Computed values

Sc impurity at the bcc Mo Σ5 (210)[001] symmetric tilt GB, 1.13 at/nm² of solute | DFT-PBEsol (remark: the same calculation in r2SCAN missed its lab check) | segregation energy at the most favorable segregation site, referenced to the lowest-energy bulk Mo site (negative means segregation is favorable): -0.46 eV